DFT results

With r2SCAN meta-GGA, we obtain for La2PdCu4Ge3 (P-4m2) a La 5d PDOS at E_F (states/eV/La atom) of 0.57, a La 4f PDOS at E_F (states/eV/La atom) of 0.075, a Pd 4d PDOS at E_F (states/eV/Pd atom) of 0.23, a Cu 3d PDOS at E_F (states/eV/Cu atom) of 0.13, a Ge 4s PDOS at E_F (states/eV/Ge atom) of 0.026 and a Ge 4p PDOS at E_F (states/eV/Ge atom) of 0.39.
Calculations on Sn3AsS6 (P21/m, monoclinic) with r2SCAN+rVV10 yield a Sn 5s PDOS at E_F (states/eV/Sn atom) of 0.19, a Sn 5p PDOS at E_F (states/eV/Sn atom) of 0.061, an As 4s PDOS at E_F (states/eV/As atom) of 0.027, an As 4p PDOS at E_F (states/eV/As atom) of 0.12 and a S 3p PDOS at E_F (states/eV/S atom) of 0.21.
With r2SCAN meta-GGA, we obtain for Y4CoPt3 (Pmm2, orthorhombic) an Y 4d PDOS at E_F (states/eV/Y atom) of 0.81, a Pt 5d PDOS at E_F (states/eV/Pt atom) of 0.13 and a Co 3d PDOS at E_F (states/eV/Co atom) of 0.64.
With r2SCAN+rVV10, we obtain for Y3CTe2 (C2/c) an Y 4d PDOS at E_F (states/eV/Y atom) of 0.62, a C 2p PDOS at E_F (states/eV/C atom) of 0.098, a Te 5s PDOS at E_F (states/eV/Te atom) of 0.005 and a Te 5p PDOS at E_F (states/eV/Te atom) of 0.075.
With r2SCAN meta-GGA, we obtain for Sc3HfAl8 (P3m1) a Sc 3d PDOS at E_F (states/eV/Sc atom) of 0.90, a Hf 5d PDOS at E_F (states/eV/Hf atom) of 0.98 and an Al 3p PDOS at E_F (states/eV/Al atom) of 0.16.
With r2SCAN meta-GGA, we obtain for Pt2Ag3Au4 (C2/m, monoclinic) a Pt 5d PDOS at E_F (states/eV/Pt atom) of 0.35, an Ag 4d PDOS at E_F (states/eV/Ag atom) of 0.048 and an Au 5d PDOS at E_F (states/eV/Au atom) of 0.086.
With r2SCAN meta-GGA, we obtain for Sc3Ag2Zn (P-3m1, trigonal) a Sc 3d PDOS at E_F (states/eV/Sc atom) of 0.91, an Ag 4d PDOS at E_F (states/eV/Ag atom) of 0.066 and a Zn 3d PDOS at E_F (states/eV/Zn atom) of 0.013.
With r2SCAN+rVV10, we obtain for AgV2S4 (P3m1) an Ag 4d PDOS at E_F (states/eV/Ag atom) of 0.011, a V 3d PDOS at E_F (states/eV/V atom) of 0.85 and a S 3p PDOS at E_F (states/eV/S atom) of 0.071.
With r2SCAN+rVV10, we obtain for HfZrBi4 (P2/m, monoclinic) a Hf 5d PDOS at E_F (states/eV/Hf atom) of 0.53, a Zr 4d PDOS at E_F (states/eV/Zr atom) of 0.57, a Bi 6s PDOS at E_F (states/eV/Bi atom) of 0.013 and a Bi 6p PDOS at E_F (states/eV/Bi atom) of 0.23.
Calculations on Mg2Au2Sn (P4/mbm, tetragonal) with r2SCAN meta-GGA yield an Au 5d PDOS at E_F (states/eV/Au atom) of 0.041, a Sn 5s PDOS at E_F (states/eV/Sn atom) of 0.059 and a Sn 5p PDOS at E_F (states/eV/Sn atom) of 0.45.
Calculations on Ba5MgIn4 (P4/mmm, tetragonal) with r2SCAN meta-GGA yield a Ba 5d PDOS at E_F (states/eV/Ba atom) of 0.59, an In 5s PDOS at E_F (states/eV/In atom) of 0.040 and an In 5p PDOS at E_F (states/eV/In atom) of 0.88.
Calculations on Ti2Mn (I4/mmm, tetragonal) with r2SCAN meta-GGA yield a Ti 3d PDOS at E_F (states/eV/Ti atom) of 0.54 and a Mn 3d PDOS at E_F (states/eV/Mn atom) of 0.59.
With r2SCAN meta-GGA, we obtain for NiCuAl (Pnma, orthorhombic) a Ni 3d PDOS at E_F (states/eV/Ni atom) of 0.42, a Cu 3d PDOS at E_F (states/eV/Cu atom) of 0.083 and an Al 3p PDOS at E_F (states/eV/Al atom) of 0.27.
Calculations on Zn5Ga4Al2 (C2/m, monoclinic) with r2SCAN meta-GGA yield a Zn 3d PDOS at E_F (states/eV/Zn atom) of 0.010, a Ga 4s PDOS at E_F (states/eV/Ga atom) of 0.095, a Ga 4p PDOS at E_F (states/eV/Ga atom) of 0.32 and an Al 3p PDOS at E_F (states/eV/Al atom) of 0.23.
Calculations on Ca4Pt3Ag (R-3m, rhombohedral) with r2SCAN meta-GGA yield a Ca 3d PDOS at E_F (states/eV/Ca atom) of 0.15, a Pt 5d PDOS at E_F (states/eV/Pt atom) of 0.090 and an Ag 4d PDOS at E_F (states/eV/Ag atom) of 0.015.
Calculations on Pt3RhTe8 (R-3m, rhombohedral) with r2SCAN+rVV10 yield a Pt 5d PDOS at E_F (states/eV/Pt atom) of 0.085, a Rh 4d PDOS at E_F (states/eV/Rh atom) of 0.15, a Te 5s PDOS at E_F (states/eV/Te atom) of 0.004 and a Te 5p PDOS at E_F (states/eV/Te atom) of 0.35.
With r2SCAN meta-GGA, we obtain for HfCr2 (Cmcm, orthorhombic) a Hf 5d PDOS at E_F (states/eV/Hf atom) of 0.42 and a Cr 3d PDOS at E_F (states/eV/Cr atom) of 0.62.
Calculations on NiPt2Sn4 (R-3m, rhombohedral) with r2SCAN meta-GGA yield a Ni 3d PDOS at E_F (states/eV/Ni atom) of 0.47, a Pt 5d PDOS at E_F (states/eV/Pt atom) of 0.18, a Sn 5s PDOS at E_F (states/eV/Sn atom) of 0.058 and a Sn 5p PDOS at E_F (states/eV/Sn atom) of 0.26.
With r2SCAN meta-GGA, we obtain for Au4Zn3 (R-3m) an Au 5d PDOS at E_F (states/eV/Au atom) of 0.067 and a Zn 3d PDOS at E_F (states/eV/Zn atom) of 0.006.
Calculations on NbS (P-6m2, hexagonal) with r2SCAN meta-GGA yield a Nb 4d PDOS at E_F (states/eV/Nb atom) of 1.09 and a S 3p PDOS at E_F (states/eV/S atom) of 0.089.
With r2SCAN meta-GGA, we obtain for W2Zn9Ga3 (P-3m1, trigonal) a W 5d PDOS at E_F (states/eV/W atom) of 0.47, a Zn 3d PDOS at E_F (states/eV/Zn atom) of 0.007, a Ga 4s PDOS at E_F (states/eV/Ga atom) of 0.023 and a Ga 4p PDOS at E_F (states/eV/Ga atom) of 0.29.
With r2SCAN meta-GGA, we obtain for Ba2AuZn7 (P-4m2, tetragonal) a Ba 5d PDOS at E_F (states/eV/Ba atom) of 1.11, an Au 5d PDOS at E_F (states/eV/Au atom) of 0.058 and a Zn 3d PDOS at E_F (states/eV/Zn atom) of 0.006.
With r2SCAN meta-GGA, we obtain for Hf2TiAl3 (P63/mmc) a Hf 5d PDOS at E_F (states/eV/Hf atom) of 0.74, a Ti 3d PDOS at E_F (states/eV/Ti atom) of 1.52 and an Al 3p PDOS at E_F (states/eV/Al atom) of 0.19.
With r2SCAN meta-GGA, we obtain for YRhGaAl4 (P4/mmm, tetragonal) an Y 4d PDOS at E_F (states/eV/Y atom) of 0.40, a Rh 4d PDOS at E_F (states/eV/Rh atom) of 0.22, a Ga 4s PDOS at E_F (states/eV/Ga atom) of 0.007, a Ga 4p PDOS at E_F (states/eV/Ga atom) of 0.18 and an Al 3p PDOS at E_F (states/eV/Al atom) of 0.19.